Computed values

| crystal | symmetry | case | theory | remark | result |
|---|---|---|---|---|---|
| CsPo | No. 225 | - | r2SCAN meta-GGA | - | theoretical band gap 0.00 eV |
| ordered Mo0.5W0.5Ir2Cd | No. 123 | - | PET-OMat-S (machine-learned potential) | - | energy of formation -0.14 eV/atom |
| orthorhombic Cu2S4SiZn | - | +1.5% uniaxial strain along [001] | MACE-MPA-0 (machine-learned potential) | - | energy relative to the unstrained cell 1.565 meV/atom; uniaxial stress, positive in tension 1.810 GPa |
| CGeLaZn2 | No. 63 | - | v2-sregTM | - | density of states within about 0.2 eV of the Fermi level 0.419 states/eV per atom |
| C2CaCoFe | No. 119 | - | HISS | - | volume 11.3 Å³/atom |
| AuS | No. 12 | - | HSE06+D3(BJ) | doubtful: it includes the strain energy of another functional's geometry | energy relative to the P21/c structure -24.99 meV/atom |
| GaNTi2 | No. 166 | - | N12 | - | density of states within about 0.2 eV of the Fermi level 0.462 states/eV per atom; mean Fermi velocity 2.943 10⁵ m/s |
| Au3Fe3Mn2Pt4 | No. 10 | - | r2SCAN meta-GGA | - | density of states within about 0.4 eV of the Fermi level 0.613 states/eV per atom; spin polarisation near the Fermi level -31.95 %; largest spin moment on one atom 4.018 μB |